zircon-type ZrSiO$_{4}$, substitutional La on the Zr site paired with substitutional N on the O site, charge 0, spin 1, about Cs symmetry, nucleus: O with 1 Si at 1.60 Å and 2 Zr at 2.14 to 2.27 Å, 2.69 Å from the atom with the most spin, mean of 2 alike by PBEsol on HSE06 geometries (remark: the ground state is unsure; the sign means little, as η is near 1) => nuclear quadrupole coupling constant of ¹⁷O 2.01 MHz
polar tetragonal (P4mm) KNbO$_{3}$(001) slab between the (001) faces of two short-circuited platinum electrodes, 16 cation planes thick, ending in NbO2 below and KO above, fcc Pt strained to fit the film, abrupt single-domain model, polarized toward the top interface, planes counted from the interface that the polarization points away from by r2SCAN+rVV10 (remark: not checked against measurements) => DOS at the Fermi level in cation layer 7 8.6e-05 per eV per cation, DOS at the Fermi level in cation layer 8 1.1e-06 per eV per cation, DOS at the Fermi level in cation layer 9 5.8e-05 per eV per cation, DOS at the Fermi level in cation layer 10 1.1e-06 per eV per cation, DOS at the Fermi level in cation layer 11 0.00038 per eV per cation, DOS at the Fermi level in cation layer 12 7.9e-06 per eV per cation
N on the O site near the a-SiO$_{2}$/a-InGaZnO$_{4}$ heterointerface (interface model 2), 1.5 Å into the amorphous InGaZnO4 from interface 1 by r2SCAN (remark: one site in one model; one charge is only metastable; the glass itself may hold the carrier; the defect moves or rebonds away from this site; an unsure charge correction; the same calculation in HSE06 missed its lab check) => E(+4/+3) − E$_{V}$, with E$_{V}$ of amorphous InGaZnO$_{4}$ 1.58 eV
amorphous InZnO_x (In/Zn = 1/3), Zn atom (bonded to 4 O and 1 H; to 5 O without the defect; 2.16 Å from the defect) at an O vacancy holding one H (charge +1; as H on metal; the missing O was bonded to 1 In and 3 Zn; nearest metals In at 1.8 Å, Zn at 2.1 Å, Zn at 2.2 Å, Zn at 2.2 Å and In at 3.3 Å) by r2SCAN (remark: such values missed their lab check; a learned potential made the glass) => ⁶⁷Zn NMR quadrupolar coupling parameter C_Q -18.1 MHz, quadrupolar asymmetry 0.67
GaN, substitutional As on the N site paired with substitutional Be on the Ga site, charge 0, spin 1/2, about Cs symmetry, nucleus: Ga with 3 N at 1.92 to 1.94 Å and 1 As at 2.30 Å, 2.3 Å from the atom with the most spin, mean of 2 alike by PBEsol on HSE06 geometries => C$_{Q}$(⁶⁹Ga) 8.32 MHz, net unpaired spin inside the atomic Voronoi polyhedron 0.018 electrons
hydroxylated bixbyite In$_{2}$O$_{3}$(111) with 3.4×10¹⁴ cm⁻² bridging OH groups, reaction (O)2InMe* + H2O → (O)2In(OH)* + CH4 (co-reactant's ligand exchange; following O-H* + InMe3 → O-InMe2* + CH4 and then O-H* + O-InMe2* → (O)2InMe* + CH4; the grafted In is bonded to three O of the surface), 1.78 nm² cell by rev-vdW-DF2//r2SCAN+rVV10 (remark: not checked against measurements) => adsorption energy prior to reaction, negative for binding -0.76 eV, energy of reaction between isolated reactants and isolated products -0.20 eV, reaction energy from separated reactants to adsorbed products, before desorption -0.33 eV, energy required to desorb the gaseous product 0.13 eV
the gas-phase abstraction Ti(CH3)Cl3 + O → Ti(CH2)Cl3 + OH by CCSD(T)//ωB97X-D3(BJ) (remark: the same calculation in ωB97M-V missed its lab check on activation energies; a lower saddle may exist; its basis overbinds saddles with such heavy atoms, so the barrier is probably too low) => enthalpy barrier at 298 K with respect to the free reactants on the triplet potential energy surface 35.4 kJ mol⁻¹
gas-phase formation of ZrH$_{3}$Cl and SiH$_{3}$Cl from ZrH$_{2}$Cl$_{2}$ and SiH$_{4}$ via ligand exchange by CCSD(T)//ωB97X-D3(BJ) (remark: not checked against measurements) => heat of reaction ΔH at 298 K 138.7 kJ mol⁻¹
(0001) surface of β-Si$_{3}$N$_{4}$ terminated by NH$_{2}$ (6.0 nm⁻²) and NH (6.0 nm⁻²), etch step (*N)2(*NH)SiF + HF(g) + H2O(g) → (*N)2SiF2···*NH2 + H2O(g) (HF adding across the Si-N back bond (to *NH), with H2O as the proton's relay; biaxially strained by -2%), 1.44 nm² cell by HSE06-D3(BJ)//r2SCAN+rVV10 (remark: not checked against measurements) => ΔE$_{ads}$ of the co-adsorbed reactant pair (negative if favorable) -1.29 eV
hydroxylated alpha-Al$_{2}$O$_{3}$(0001) with 5.1 singly coordinated (terminal) OH and 5.1 bridging OH per nm², reaction O-H* + SiH(NMe2)3 → O-SiH(NMe2)2* + HNMe2 (first ligand exchange), 1.37 nm² cell by RPBE//r2SCAN+rVV10 (remark: not checked against measurements) => adsorption energy prior to reaction, negative for binding 0.55 eV, energy of reaction between isolated reactants and isolated products -0.55 eV, reaction energy from separated reactants to separated products, best site found -0.27 eV, reaction energy from separated reactants to adsorbed products, before desorption -0.18 eV, energy required to desorb the gaseous product -0.37 eV
IrO$_{2}$ (space group P4$_{2}$/mnm), N interstitial migration, at rest N takes a site of O and pushes that atom out, under 1 bar each of NH3 and H2, as if the solution stayed dilute and no compound formed by PBEsol + harmonic transition-state theory on rescaled r2SCAN geometries and vibrations (remark: not checked against measurements) => log₁₀ of the permeability Φ (atoms m⁻¹ s⁻¹) at 100 °C -69.4, log₁₀ of the permeability Φ (atoms m⁻¹ s⁻¹) at 400 °C -27.7, log₁₀ of the permeability Φ (atoms m⁻¹ s⁻¹) at 800 °C -8.2
α-cristobalite SiO$_{2}$(101) surface with 4.9 single silanol groups per nm², W atom (in a molecule with no bond to the surface; bonded to 4 N) of intact adsorbed W(NtBu)2(NMe2)2, coverage 0.61 per nm² by r2SCAN+rVV10 => smallest bond length d(W–N) 1.75 Å, max. W-N bond distance 2.01 Å, height above the topmost non-hydrogen atom of the adsorbate-free surface 3.0 Å
iodine loss from adsorbed SiI$_{3}$CH$_{2}$CHCH$_{2}$ (SiI$_{3}$CH$_{2}$CHCH$_{2}$* → SiI$_{2}$CH$_{2}$CHCH$_{2}$* + I*) on the Ni/Si-terminated NiSi(010) slab with bulk axes b < a < c by optB88-vdW//rev-vdW-DF2 (remark: the same calculation in rev-vdW-DF2 missed its lab check) => activation energy from the adsorbed reactant 0.21 eV, saddle-point energy with respect to the gaseous reactant -2.12 eV
single CO molecule on freestanding single-layer 1H-MoS$_{2}$ with a one-ring pore removing three Mo and three S columns, in its physisorption well by HSE06-D3(BJ) on r2SCAN+rVV10 geometries (remark: the molecule can also react with the sheet) => magnitude of the strongest oppositely oriented atomic moment, PAW-sphere integration 0.44 μB, max. local moment magnitude (PAW sphere) 0.66 μB, calculated E$_{g}$ at Γ (72-atom periodic sheet) 0.87 eV
hydroxylated β-Ga$_{2}$O$_{3}$(010) surface with 5.8 terminal and 5.8 bridging OH groups per nm², F atom (bonded to Mo; F-Mo 1.83 Å; one of 2 alike) of intact adsorbed MoF6, coverage 0.73 per nm² by HSE06 ΔSCF on r2SCAN+rVV10 geometries (remark: not checked against measurements; at best metastable, as a reacted form is lower; a bond of the surface opens; less sure, as electrons probably drifted into a level that the hole pulls down) => F 1s binding energy minus that of F bonded to Mo in gaseous MoF$_{6}$ -2.33 eV
an S vacancy with added NH near the interface of amorphous Al2O3 on monolayer MoS2, 1.5 Å into the monolayer MoS2 from interface 1 by HSE06+D3(BJ) (remark: one site in one model; shallow levels aren't counted; the passivant doesn't stay bonded at the defect) => stable charge state with the Fermi level at the VBM of monolayer MoS$_{2}$ 2 e, lowest-energy charge state when the Fermi level is at the conduction band edge of the MoS$_{2}$ monolayer 0.00 e